First-principles data

| Formula | Symmetry | Case | Functional | Lowest optical phonon at the zone centre (negative if imaginary) [cm⁻¹] | Electron-phonon coupling constant λ | Electrons' mean free path at 300 K [nm] |
|---|---|---|---|---|---|---|
| cubic Cu₂As | Fm3̄m, No. 225 | keeping the Rh₂As lattice | PBEsol | 128.5 | 0.487 | 7.483 |